First-principles data

formula & space group & theory & remark & theoretical band gap Eg [eV] \\
\hline
Hf6CrSnPb & P-6, No. 174 & LDA & - & 0.00 \\
FeAsO4 & Pmn2_1, No. 31 & PBEsol & not the ground state & 0.29 \\